DFT results

formula & space group & system & functional & remark & result \\
\hline
CoIrPt4Al8 & C2/m, no. 12 & - & r²SCAN & - & density of states within about 0.4 eV of the Fermi level 0.173 states/eV per atom \\
YScInN3 & Imm2, no. 44 & uniaxial strain ε = -0.75% along [001] & MS2 & - & volume 13 Å³ per atom \\
C6N6Se3 & P2_1/m, no. 11 & - & rVV10 & - & hole mass (harmonic mean over directions) 0.683 m_e \\
In4SnSe4 & Pa-3, no. 205 & - & r2SCAN+D3(BJ)-ATM & - & electron effective mass 0.14 electron masses \\
Ta2W3Mo2 & R-3m, no. 166 & +2% (0001) biaxial strain & HSE & - & volume 17 Å³ per atom \\
Rb2PuO2Cl4 & C2/m, no. 12 & - & r2SCANh & - & computed band gap 2.5 eV \\
ordered Sr0.2Ca0.8Ag & P4/mmm, no. 123 & +0.5% (001) biaxial strain & GGA-PBEsol & - & density of states within about 0.2 eV of the Fermi level 0.688 states/eV per atom; energy relative to the unstrained cell 0.289 meV/atom; mean in-plane stress, positive in tension 0.392 GPa \\
Sn4H6Cl10Si4 & P-1, no. 2 & - & rVV10 & - & computed band gap 2.9 eV \\
Cu2Te2Se & C2/m & - & BEEF-vdW & - & density of states within about 0.2 eV of the Fermi level 0.599 states/eV per atom \\
Cd2MgSSe2 & P-3m1, no. 164 & - & GGA-PBEsol & - & extinction coefficient at 193 nm 1.948 \\
BeAg2GeSe4 & Ama2 & - & MACE-MPA-0 (machine-learned potential) & - & formation energy -0.3 eV per atom \\
W3PtS6Se2 & C2/m & - & mTASK & - & density of states within about 0.4 eV of the Fermi level 0.333 states/eV per atom \\
Ba3Nb2TiO9 & P-3m1, no. 164 & - & GGA-PBEsol & - & formation energy -3.1 eV per atom \\
K7CuO4 & Imm2 & on the lattice of K7NaO4 & r²SCAN & - & density of states within about 0.4 eV of the Fermi level 0.393 states/eV per atom \\
WCoCu4 & F-43m, no. 216 & - & r²SCAN & - & density of states within about 0.2 eV of the Fermi level 0.379 states/eV per atom; spin polarisation near the Fermi level 14.39 %; largest spin moment on one atom 1.800 μB \\
C7H9NO6S & P-1, no. 2 & - & LC-ωPBE & - & computed band gap 9.5 eV \\
GeHfO3 & Pm-3m, no. 221 & under 3 GPa & r²SCAN & - & computed smallest direct gap 2.145 eV \\
Cu2HgSnTe4 & Ama2, no. 40 & - & LDA & doubtful: it includes the strain energy of another functional's geometry & formation energy -0.1 eV per atom \\
RuNi2Pt2Pd & P4/mmm, no. 123 & -2% (001) biaxial strain & GGA-PBEsol & - & strain normal to the (001) plane 2.487 % \\
ZrSe2O6 & P-3m1 & -1.5% biaxial strain in the (0001) plane & r2SCAN+D3(BJ) & - & strain normal to the (0001) plane 2.427 % \\
In7GaP5As3 & P3m1, no. 156 & - & r²SCAN & - & electron effective mass 0.06 electron masses \\
Fe2WCSn & P4/mmm, no. 123 & +1% (001) biaxial strain & r2SCAN+rVV10 & - & magnetic moment 0.8 μB per atom \\
Ag3AlGa2S6 & P31c, no. 159 & - & PET-OMat-S (machine-learned potential) & - & volume 19 Å³ per atom \\
LuCo2Ni & P4/mmm, no. 123 & - & mTASK & - & magnetic moment 0.7 μB per atom \\